Ir3CoC (space group P4/mmm) by LDA => electronic density of states near the Fermi level (within about 0.4 eV) 1.130 states/eV per atom, spin polarisation near the Fermi level -16.49 %, maximum site-projected spin moment 1.182 μB
Hg2SSe (space group P3m1) by PBE (remark: doubtful) => elastic constant C44 11.91 GPa, polycrystalline Poisson's ratio ν (Hill average) 0.365, longitudinal sound velocity v_l (polycrystalline) 2.956 km s⁻¹, polycrystalline transverse sound velocity 1.362 km s⁻¹, θ_D from the mean sound velocity 148.9 K
MoN (space group P63/mmc), Bi substituting for Mo (site 2 of 2), 1 in 16 by PBE => electronic density of states near the Fermi level (within about 0.4 eV) 0.440 states/eV per atom
Ta2Zr3C5 (space group R-3m) by PBE => elastic constant C33 490.7 GPa, elastic constant C44 208.1 GPa, polycrystalline Poisson's ratio ν (Hill average) 0.206, longitudinal sound velocity v_l (polycrystalline) 7.394 km s⁻¹, polycrystalline transverse sound velocity 4.497 km s⁻¹, θ_D from the mean sound velocity 642.0 K
GaAuTe2 (space group Cm) by PBE => average volume per atom 32.9 Å³ per atom
SnLiSc (space group F-43m), neutral point defect V_Sc, 24-atom simulation cell by PBEsol => electronic density of states near the Fermi level (within about 0.4 eV) 0.401 states/eV per atom
Al3P2As (space group Imm2) by PET-MAD-S 1.6+D3(BJ) (machine-learned potential) => average volume per atom 21.0 Å³ per atom
PtSnS4(110) surface (space group Imma), film thickness 7.6 Å by PBE => calculated band gap 0.52 eV
CaAg (space group Cmcm), (100) surface, 4.1 Å film by PBE (remark: doubtful) => electronic density of states near the Fermi level (within about 0.2 eV) 0.363 states/eV per atom
SrMgCuSb2 (space group P3m1), Te substituting for Sb (next to 1 Cu and 3 Mg), 1 in 12 by PBEsol => unit cell dimension a 4.440 Å, c-axis length 7.907 Å, mean dopant-site bond length (CN = 4) 2.932 Å, volumetric strain based on volume per atom 0.582 %
Te (space group C2) by rVV10 => VRH shear modulus G 16.23 GPa, VRH Young's modulus 40.81 GPa, polycrystalline Poisson's ratio ν (Hill average) 0.258; vs measured: Te (P3121): Young's modulus = 41 GPa; Te (hexagonal, P3121): Poisson's ratio = 0.33; Te (trigonal, P3121): shear modulus = 16 GPa
Al2GaAsSb2 (space group Imm2) by PBE0@PBE => calculated smallest direct gap 1.897 eV
CrCTe (space group Pmn21) by PBE => E_form 0.62 eV per atom
CdBrI (space group P3m1), sheet, 2 layers by PBE+D3 (remark: doubtful) => valence band maximum below the vacuum level 6.54 eV
AlInMgO4 (space group R3m) by PBE => calculated band gap 2.48 eV
BiAgS(010) surface (space group Pnma), film thickness 6.6 Å by PBE => electron affinity χ 4.30 eV